{"compound": "polar Pca2_1 Hf0.5Zr0.5O2(001) slab between the Zr faces of two ZrB2(0001) electrodes shorted together", "system": "8 cation planes thick, ordered alloy, AlB2-type ZrB2 strained to fit the film, abrupt single-domain model, polarization counted from cubic fluorite, polarized from bottom to top, with one O moved from the film's outermost layer into the electrode at the bottom interface, one per 79 Å², neutral cell, planes counted from the interface that the polarization points away from", "method": "r2SCAN+rVV10", "remark": "not checked against measurements; the film became distorted at an interface", "local band energy relative to E_F in cation plane 7, with the defect minus without [eV]": 0.00, "local band energy relative to E_F in cation plane 8, with the defect minus without [eV]": 0.00}
{"compound": "short-circuited W(110)/wurtzite AlN(0001)/W(110) capacitor", "system": "8 cation planes thick, bcc W strained to fit the film, abrupt single-domain model, polarized from bottom to top, with one N vacancy in the layer of cation plane 7 from the bottom, one per 42 Å², neutral cell, planes counted from the interface that the polarization points away from", "method": "r2SCAN+rVV10", "remark": "not checked against measurements", "local band energy relative to E_F in cation plane 7, with the defect minus without [eV]": -1.16, "local band energy relative to E_F in cation plane 8, with the defect minus without [eV]": -0.30}